First-principles data

r2SCAN+rVV10 gives the reaction O-[C3H9Si]* + HfCl4 → O-HfCl3* + [C3H9Si]Cl at a full inhibitor layer of (dimethylamino)trimethylsilane (bound by SiMe3(NMe2) + H* → SiC3H9* + C2H7N; 3.1 per nm²) on hydroxylated monoclinic HfO2(-111), with 2.3 terminal OH and 2.3 bridging OH per nm² (1.31 nm² cell) an interatomic distance between the reacting silicon and chlorine atoms at the transition state of 3.45 Å, an interatomic distance between the reacting hafnium and oxygen atoms at the transition state of 3.35 Å, an interatomic distance between the reacting silicon and oxygen atoms at the transition state of 1.71 Å and an interatomic distance between the reacting hafnium and chlorine atoms at the transition state of 2.32 Å.
r2SCAN+rVV10 predicts that the reaction O-[C5H10F3Si]* + HfCl4 → O-HfCl3* + [C5H10F3Si]Cl at a full inhibitor layer of (dimethylamino)dimethyl(3,3,3-trifluoropropyl)silane (bound by SiMe2(C2H4CF3)(NMe2) + H* → SiC5H10F3* + C2H7N; 2.1 per nm²), less one molecule per cell, on amorphous SiO₂ with 4.1 OH per 100 Å² of surface (1.45 nm² periodic slab model) (remark: one patch of a glass that a learned potential made; the slab has a lower form) has an interatomic distance between the reacting silicon and chlorine atoms at the transition state of 2.51 Å, an interatomic distance between the reacting hafnium and oxygen atoms at the transition state of 2.25 Å, an interatomic distance between the reacting silicon and oxygen atoms at the transition state of 2.00 Å and an interatomic distance between the reacting hafnium and chlorine atoms at the transition state of 2.45 Å.